crystal, symmetry, theory, remark, net spin moment [μB per atom]
Mn2Ni4Au2N, No. 139, HSE06, not the ground state, 1.3